Calculated properties

| Crystal | System | Theory | Remark | E_vac − E_VBM [eV] |
|---|---|---|---|---|
| germanium monosulfide | two-dimensional crystal | vdW-DF2 | - | 5.2 |
| In₃GaSe₃S | two-dimensional crystal, +0.75% biaxial strain in its plane | DFT-PBEsol | - | 6.0 |
| HfTiAs₂Br₂ | two-dimensional crystal | PBE+U | doubtful | 5.0 |
| CaH₄ZnO₄ | two-dimensional crystal | DFT-PBE | - | 4.4 |
| HfSnSeS₃ | two-dimensional crystal, +2% uniaxial strain along a shortest lattice vector | DFT-PBE | - | 6.5 |
| zirconium titanium tin sulfide ZrTi₂SnS₈ | two-dimensional crystal, +1% biaxial strain in its plane | DFT-PBEsol | - | 6.2 |
| indium gallium aluminum sulfide In₂GaAl₃S₉ | two-dimensional crystal | PW91 | doubtful | 7.1 |
| GeSb2S4 | sheet | DFT (LDA) | doubtful | 5.3 |